Computed values

PBE0-D3(BJ)//ωB97X-D3(BJ) predicts that the metathesis reaction TaH₃(CH₃O)₂ + BH₃ → TaH₄(CH₃O) + BH₂OCH₃ in the gas phase (remark: not checked against measurements) has a reaction enthalpy ΔHr (298 K) of 49.1 kJ mol⁻¹.
PW6B95-D3(BJ)//ωB97X-D3(BJ) predicts that the silylation channel of the gas-phase SnCl₄ + Si₂Cl₆ reaction leading to Sn(SiCl₃)Cl₃ + SiCl₄ (remark: not checked against measurements) has a reaction enthalpy ΔHr (298 K) of -41.5 kJ mol⁻¹.
ωB97M-V//ωB97X-D3(BJ) predicts that the gas-phase reaction Hf(N(CH3)2)3Cp + Si(NH2)4 → Hf(N(CH3)2)2(NH2)Cp + Si(NH2)3(N(CH3)2) (second reactant: a molecular model of an amino group; surface modeled: silicon nitride) (remark: not checked against measurements) has a reaction enthalpy ΔHr (298 K) of 0.8 kJ mol⁻¹, a reaction Gibbs free energy (T = 100 °C, p = 1 bar) of -5.2 kJ mol⁻¹, a reaction Gibbs free energy (T = 200 °C, p = 1 bar) of -7.1 kJ mol⁻¹, a reaction Gibbs free energy (T = 300 °C, p = 1 bar) of -9.0 kJ mol⁻¹ and a reaction Gibbs free energy (T = 400 °C, p = 1 bar) of -10.9 kJ mol⁻¹.
PW6B95-D3(BJ)//ωB97X-D3(BJ) predicts that the reaction of HfCl₂F₂ with HF to form HfClF₃ and HCl in the gas phase (remark: the same calculation in ωB97M-V missed its lab check on transition metals' reaction enthalpies) has a reaction enthalpy ΔHr (298 K) of -21.2 kJ mol⁻¹.
CCSD(T)//ωB97X-D3(BJ) predicts that the gas-phase ligand exchange Al(CH3CH(CH3)O)(CH3)2 + SiCl(CH3)3 → Al(CH3CH(CH3)O)(CH3)Cl + Si(CH3)4 (remark: not checked against measurements) has a reaction enthalpy ΔHr (298 K) of -55.9 kJ mol⁻¹.
PBE0-D3(BJ)//ωB97X-D3(BJ) gives the reaction of Al(OH)₂F with H₂O to form Al(OH)₃ and HF in the gas phase a reaction enthalpy ΔHr (298 K) of 44.1 kJ mol⁻¹.
PBE0-D3(BJ)//ωB97X-D3(BJ) predicts that the gas-phase ligand exchange NbHF4 + AlH3 → NbH2F3 + AlH2F (remark: not checked against measurements) has a reaction enthalpy ΔHr (298 K) of -12.0 kJ mol⁻¹.
PBE0-D3(BJ)//ωB97X-D3(BJ) predicts that the gas-phase oxidative addition IrH(CO)3 + HI → IrH2I(CO)3 (remark: the same calculation in ωB97M-V missed its lab check on transition metals' reaction enthalpies; the path may end in a higher isomer of the product) has a reaction enthalpy ΔHr (298 K) of -134.3 kJ mol⁻¹.
PW6B95-D3(BJ)//ωB97X-D3(BJ) gives the reaction of Ga(CH₃)₂F with HF to form Ga(CH₃)F₂ and CH₄ in the gas phase a reaction enthalpy ΔHr (298 K) of -103.0 kJ mol⁻¹.
ωB97M-V//ωB97X-D3(BJ) gives the formation of V(N(CH₃)₂)Cl₃ and Al(N(CH₃)₂)2Cl from VCl₄ and Al(N(CH₃)₂)3 via gas-phase ligand exchange (remark: not checked against measurements) a reaction enthalpy ΔHr (298 K) of -99.2 kJ mol⁻¹, a reaction Gibbs free energy (T = 100 °C, p = 1 bar) of -112.8 kJ mol⁻¹, a reaction Gibbs free energy (T = 200 °C, p = 1 bar) of -116.3 kJ mol⁻¹, a reaction Gibbs free energy (T = 300 °C, p = 1 bar) of -119.9 kJ mol⁻¹ and a reaction Gibbs free energy (T = 400 °C, p = 1 bar) of -123.4 kJ mol⁻¹.
PBE0-D3(BJ)//ωB97X-D3(BJ) gives the gas-phase protolysis SiHCl2I + HI → SiCl2I2 + H2 a reaction enthalpy ΔHr (298 K) of -60.2 kJ mol⁻¹.
ωB97M-V//ωB97X-D3(BJ) gives the silylation channel of the gas-phase MoO₂Br₂ + Si₂Cl₆ reaction leading to MoO₂(SiCl₃)Br + SiBrCl₃ (remark: not checked against measurements; a species has a lower, rearranged form) a reaction enthalpy ΔHr (298 K) of 28.9 kJ mol⁻¹, a reaction Gibbs free energy (T = 100 °C, p = 1 bar) of 23.1 kJ mol⁻¹, a reaction Gibbs free energy (T = 200 °C, p = 1 bar) of 21.6 kJ mol⁻¹, a reaction Gibbs free energy (T = 300 °C, p = 1 bar) of 20.1 kJ mol⁻¹ and a reaction Gibbs free energy (T = 400 °C, p = 1 bar) of 18.6 kJ mol⁻¹.
PBE0-D3(BJ)//ωB97X-D3(BJ) gives the metathesis reaction InF₃ + BBr₃ → InBrF₂ + BBr₂F in the gas phase (remark: not checked against measurements) a reaction enthalpy ΔHr (298 K) of -150.0 kJ mol⁻¹.
r²SCAN-D4//ωB97X-D3(BJ) gives the metathesis reaction MoO(CH₃)₂Cl₂ + Al(CH₃)₃ → MoO(CH₃)₃Cl + Al(CH₃)₂Cl in the gas phase (remark: not checked against measurements) a reaction enthalpy ΔHr (298 K) of -50.7 kJ mol⁻¹.
optB88-vdW//PBE0-D3(BJ) gives the gas-phase reaction CH2CCHCHCHCCH → CHCCHCHCHCCH + H a heat of reaction, ΔH, at 298 K of 336.1 kJ mol⁻¹.
r²SCAN-D4//ωB97X-D3(BJ) gives the metathesis reaction WO(CH₃)Cl₃ + Al(CH₃)₃ → WO(CH₃)₂Cl₂ + Al(CH₃)₂Cl in the gas phase (remark: not checked against measurements) a reaction enthalpy ΔHr (298 K) of -52.2 kJ mol⁻¹.
r²SCAN-D4//ωB97X-D3(BJ) gives the gas-phase abstraction MoHCp(CO)3 + CH3 → MoCp(CO)3 + CH4 (remark: the same calculation in ωB97M-V missed its lab check on transition metals' reaction enthalpies) a reaction enthalpy ΔHr (298 K) of -138.9 kJ mol⁻¹.
ωB97M-V//ωB97X-D3(BJ) predicts that the gas-phase protolysis W(NH2)Cl5 + NH3 → W(NH2)2Cl4 + HCl (remark: this method missed its lab check on transition metals' reaction enthalpies) has a reaction enthalpy ΔHr (298 K) of -11.3 kJ mol⁻¹, a reaction Gibbs free energy (T = 100 °C, p = 1 bar) of -5.3 kJ mol⁻¹, a reaction Gibbs free energy (T = 200 °C, p = 1 bar) of -3.7 kJ mol⁻¹, a reaction Gibbs free energy (T = 300 °C, p = 1 bar) of -2.3 kJ mol⁻¹ and a reaction Gibbs free energy (T = 400 °C, p = 1 bar) of -0.9 kJ mol⁻¹.
CCSD(T)//ωB97X-D3(BJ) predicts that the reaction of Pt(CH₂CHCH₂)₂ with CH₃SH to form Pt(CH₂CHCH₂)(CH₃S) and CH₃CHCH₂ in the gas phase (remark: the same calculation in ωB97M-V missed its lab check on transition metals' reaction enthalpies) has a reaction enthalpy ΔHr (298 K) of -8.1 kJ mol⁻¹.
r²SCAN-D4//ωB97X-D3(BJ) predicts that the gas-phase protolysis Ru(CH2CHCH2)2(cod) + HCOOH → Ru(CH2CHCH2)(HCOO)(cod) + CH3CHCH2 (cod: 1,5-cyclooctadiene) (remark: the same calculation in ωB97M-V missed its lab check on transition metals' reaction enthalpies) has a reaction enthalpy ΔHr (298 K) of -35.6 kJ mol⁻¹.
PW6B95-D3(BJ)//ωB97X-D3(BJ) gives the reaction of W(OH)Cl₄ with H₂O to form W(OH)₂Cl₃ and HCl in the gas phase (remark: the same calculation in ωB97M-V missed its lab check on transition metals' reaction enthalpies; strong spin-orbit coupling is left out) a reaction enthalpy ΔHr (298 K) of -3.3 kJ mol⁻¹.
ωB97M-V//ωB97X-D3(BJ) predicts that the gas-phase oxidative addition Pt(CH3)2(cod) + Cl2 → Pt(CH3)2(cod)Cl2 (cod: 1,5-cyclooctadiene) (remark: this method missed its lab check on transition metals' reaction enthalpies; a species has a lower, rearranged form; a species has a lower isomer) has a reaction enthalpy ΔHr (298 K) of -162.1 kJ mol⁻¹, a reaction Gibbs free energy (T = 100 °C, p = 1 bar) of -101.3 kJ mol⁻¹, a reaction Gibbs free energy (T = 200 °C, p = 1 bar) of -84.8 kJ mol⁻¹, a reaction Gibbs free energy (T = 300 °C, p = 1 bar) of -68.4 kJ mol⁻¹ and a reaction Gibbs free energy (T = 400 °C, p = 1 bar) of -52.1 kJ mol⁻¹.
r²SCAN-D4//ωB97X-D3(BJ) gives the gas-phase protolysis Hf(N(CH3)2)3Cp + HCOOH → Hf(N(CH3)2)2(HCOO)Cp + HN(CH3)2 (remark: the same calculation in ωB97M-V missed its lab check on transition metals' reaction enthalpies) a reaction enthalpy ΔHr (298 K) of -107.2 kJ mol⁻¹.
PBE0-D3(BJ)//ωB97X-D3(BJ) predicts that the reaction of HfCl₃I with HI to form HfCl₂I₂ and HCl in the gas phase (remark: the same calculation in ωB97M-V missed its lab check on transition metals' reaction enthalpies) has a reaction enthalpy ΔHr (298 K) of 13.0 kJ mol⁻¹.